First-principles data

Compound  Symmetry  System  Functional  Remark  Result
ordered Mg₀.₂₅Zn₀.₇₅Te  P4̄3m  -  r2SCAN  without LO-TO splitting  highest optical phonon frequency at Γ 267 1/cm
Na₂CuTaS₄  I4̄2m  -  PET-OMat-S (machine-learned potential)  -  Hill-averaged shear modulus G_H 5.88 GPa; VRH Young's modulus 16.75 GPa; C11 47.71 GPa; C12 31.81 GPa; C13 30.03 GPa; C33 58.79 GPa
Mo4Cr  P-1  -  PBEsol  -  cell volume per atom 14.6 Å³ per atom
CdPb₂S₃  Immm  -  HSE06  doubtful  electron effective mass m* 0.21 m0
ZrTeHBr  R3m  -  rVV10  -  lowest optical-branch frequency at the BZ center (negative for an imaginary mode) 100.7 1/cm
Ag₂InAlSe₄  I4̄  -  HSE06  doubtful: it includes the strain energy of another functional's geometry  formation energy -0.67 eV per atom
K₂PbZrTe₄  P2/m  -  WC  -  calculated E_g^dir 0.386 eV
Li₂SbTe  Amm2  -  LDA+SOC  -  density of states within about 0.2 eV of the Fermi energy 0.257 states/eV per atom; Fermi velocity averaged over the Fermi surface 10.63 10⁵ m/s
MgY₃N  Pm3̄m  +3% biaxial strain in (001), no Poisson relaxation  SCAN  -  energy relative to the unstrained structure 19.01 meV per atom; mean biaxial stress (tension positive) 4.241 GPa
VCrPt4  Pmmm  -  r2SCAN  doubtful  calculated bandgap energy 0.00 eV
Ta₄CP₂N  P3̄m1  -  rev-vdW-DF2  -  density of states within about 0.2 eV of the Fermi energy 0.437 states/eV per atom
Ta3AlC2  P63/mmc  +1.5% uniaxial strain along [0001], other dimensions held  optB88-vdW  -  calculated bandgap energy 0.00 eV